Q: What does ωB97M-V/SMD//B3LYP-D4 give for Si nitride Si-N bond cleavage by H₂PO₄⁻ (Si(NH₂)₂(OH)-NH₂ cluster, aqueous phase) (1 M etchant, 3 more waters treated explicitly, associative channel) (remark: this method missed its lab check; the change with temperature is unreliable; ωB97M-V's Si-N barriers are far below those from measured etch rates)?
A: The Gibbs energy barrier at 80 °C (largest rise from the reactants or any minimum reached first) is 36.3 kJ/mol, the log10 of the Eyring rate per bond in s⁻¹ (80 °C, 1 mol/L of etchant) is 7.5, the Gibbs energy barrier at 160 °C (largest rise from the reactants or any minimum reached first) is 51.6 kJ/mol and the log10 of the Eyring rate per bond in s⁻¹ (160 °C, 1 mol/L of etchant) is 6.7.

Task: estimate the ωB97M-V/SMD//B3LYP-D4 result for Hf–O bond cleavage in the hafnium silicate cluster model Hf(OSiH₃)₂(OH)–OSiH₃ by HF with H₃O⁺ in aqueous solution (3 additional explicit water molecules, 1 M preassociated etchant, incoming ligand binds to the metal first) (remark: this method missed its lab check; the change with temperature is unreliable; the metal has fewer neighbors than in many solids, so may react far more easily than its film; the metal may hold too few waters; ωB97M-V's barriers on metals are below measured ones; forms with a further bridge, which can be much lower, were left out).
Answer: Gibbs energy barrier at 80 °C (largest rise from the reactants or any minimum reached first, even off the path) 30.2 kJ/mol and log10 of the Eyring rate per bond in s⁻¹ (80 °C, 1 mol/L of preassociated etchant) 8.4

Q: What does ωB97M-V/SMD//B3LYP-D4 give for Si(CH₃)₂(OH)–OSi(OH)₃ + F⁻(aq) (Si–O cleavage, low-k OSG cluster model) (1 M etchant, 3 more waters treated explicitly, associative channel) (remark: this method missed its lab check; the change with temperature is unreliable)?
A: The Gibbs energy barrier at 80 °C (largest rise from the reactants or any minimum reached first) is 82.8 kJ/mol and the log10 of the Eyring rate per bond in s⁻¹ (80 °C, 1 mol/L of etchant) is 0.6.

Task: estimate the ωB97M-V/SMD//B3LYP-D4 result for the silicon nitride wet-etch step in which aqueous H₃O⁺ breaks the Si-N bond of the model cluster SiF₃-NHSiH₃ by acid hydrolysis (1 M etchant, 6 more waters treated explicitly, associative channel) (remark: this method missed its lab check; the change with temperature is unreliable; ωB97M-V's Si-N barriers are far below those from measured etch rates).
Answer: Gibbs energy barrier at 80 °C (largest rise from the reactants or any minimum reached first) 46.1 kJ/mol, log10 of the Eyring rate per bond in s⁻¹ (80 °C, 1 mol/L of etchant) 6.1, Gibbs energy barrier at 160 °C (largest rise from the reactants or any minimum reached first) 61.4 kJ/mol and log10 of the Eyring rate per bond in s⁻¹ (160 °C, 1 mol/L of etchant) 5.6

Q: What does ωB97M-V/SMD//B3LYP-D4 give for the aqueous cleavage of the Si-Si bond of SiH2-SiH2 in the ring SiH2(SiH2)4 (a cluster model of amorphous silicon) by OH⁻ (3 further explicit waters, etchant at 1 mol/L, associative path) (remark: this method missed its lab check; the change with temperature is unreliable)?
A: The Gibbs energy barrier at 80 °C (largest rise from the reactants or any minimum reached first) is 63.4 kJ/mol and the log10 of the Eyring rate per bond in s⁻¹ (80 °C, 1 mol/L of etchant) is 3.5.

Q: What does ωB97M-V/SMD//B3LYP-D4 give for the aqueous cleavage of the Si-O bond of SiF3-OAl(OH)3⁻ (a cluster model of a silicate of Al) by water (3 additional explicit water molecules, pure water, associative mechanism) (remark: this method missed its lab check; the change with temperature is unreliable; the metal has fewer neighbors than in many solids, so may react far more easily than its film; the metal may hold too few waters; forms with a further bridge, which can be much lower, were left out)?
A: The Gibbs energy barrier at 80 °C (largest rise from the reactants or any minimum reached first) is 59.7 kJ/mol, the log10 of the Eyring rate per bond in s⁻¹ (80 °C, in pure water) is 4.0, the Gibbs energy barrier at 160 °C (largest rise from the reactants or any minimum reached first) is 76.7 kJ/mol and the log10 of the Eyring rate per bond in s⁻¹ (160 °C, in pure water) is 3.7.

Task: estimate the ωB97M-V/SMD//B3LYP-D4 result for the aqueous Si(OSiH₃)F₂-OSiH₃ + HF₂⁻ reaction (Si–O cleavage, SiO₂ cluster model) (1 M etchant, 2 more waters treated explicitly, associative channel) (remark: this method missed its lab check; the change with temperature is unreliable).
Answer: Gibbs energy barrier at 80 °C (largest rise from the reactants or any minimum reached first) 37.3 kJ/mol and log10 of the Eyring rate per bond in s⁻¹ (80 °C, 1 mol/L of etchant) 7.4

Q: What does ωB97M-V/SMD//B3LYP-D4 give for Si-O bond breaking by H₂F₃⁻ in the water-solvated Si(OSiH₃)(CH₃)₂-OSiH₃ cluster model of a low-permittivity organosilicate (1 M etchant, 3 more waters treated explicitly, associative channel) (remark: this method missed its lab check; the change with temperature is unreliable; a lower path may exist)?
A: The Gibbs energy barrier at 80 °C (largest rise from the reactants or any minimum reached first) is 77.3 kJ/mol and the log10 of the Eyring rate per bond in s⁻¹ (80 °C, 1 mol/L of etchant) is 1.4.

Task: estimate the ωB97M-V/SMD//B3LYP-D4 result for the aqueous cleavage of the Si-O bond of Si(OH)2-O in the ring Si(OH)2O(SiH2O)4 (a cluster model of SiO2) by H2PO4⁻ (3 further explicit waters, etchant at 1 mol/L, associative path) (remark: this method missed its lab check; the change with temperature is unreliable).
Answer: Gibbs energy barrier at 80 °C (largest rise from the reactants or any minimum reached first) 61.9 kJ/mol, log10 of the Eyring rate per bond in s⁻¹ (80 °C, 1 mol/L of etchant) 3.7, Gibbs energy barrier at 160 °C (largest rise from the reactants or any minimum reached first) 79.4 kJ/mol and log10 of the Eyring rate per bond in s⁻¹ (160 °C, 1 mol/L of etchant) 3.4

Task: estimate the ωB97M-V/SMD//B3LYP-D4 result for the aqueous cleavage of the Si-O bond of SiF3-OAl(OH)3⁻ (a cluster model of a silicate of Al) by HF with H3O⁺ (microsolvated by 3 additional H2O, c(preassociated etchant) = 1 mol/L, associative path) (remark: this method missed its lab check; the change with temperature is unreliable; the metal has fewer neighbors than in many solids, so may react far more easily than its film; the metal may hold too few waters; forms with a further bridge, which can be much lower, were left out).
Answer: Gibbs energy barrier at 80 °C (largest rise from the reactants or any minimum reached first) 41.4 kJ/mol and log10 of the Eyring rate per bond in s⁻¹ (80 °C, 1 mol/L of preassociated etchant) 6.8

Task: estimate the ωB97M-V/SMD//B3LYP-D4 result for the aqueous cleavage of the Si-Br bond of Si(SiH3)3-Br (a cluster model of silicon after a halogen's etch) by water (helped by F⁻) (3 further explicit waters, etchant at 1 mol/L, associative path) (remark: this method missed its lab check; the change with temperature is unreliable; rough, as its top isn't a saddle).
Answer: Gibbs energy barrier at 80 °C (largest rise from the reactants or any minimum reached first) 32.1 kJ/mol and log10 of the Eyring rate per bond in s⁻¹ (80 °C, 1 mol/L of etchant) 8.1

Task: estimate the ωB97M-V/SMD//B3LYP-D4 result for the aqueous cleavage of the Zn-O bond of Zn(OH)(H2O)2-OGa(OH)2(H2O) (a cluster model of an oxide of In, Ga, Zn or Sn, such as IGZO or ITO) by H3PO4 (3 further explicit waters, etchant at 1 mol/L, a path on which the metal first binds the new group) (remark: this method missed its lab check; the change with temperature is unreliable; the metal has fewer neighbors than in many solids, so may react far more easily than its film; the metal may hold too few waters; ωB97M-V's barriers on metals are below measured ones; forms with a further bridge, which can be much lower, were left out).
Answer: Gibbs energy barrier at 80 °C (largest rise from the reactants or any minimum reached first) 35.6 kJ/mol, log10 of the Eyring rate per bond in s⁻¹ (80 °C, 1 mol/L of etchant) 7.6, Gibbs energy barrier at 160 °C (largest rise from the reactants or any minimum reached first) 38.8 kJ/mol and log10 of the Eyring rate per bond in s⁻¹ (160 °C, 1 mol/L of etchant) 8.3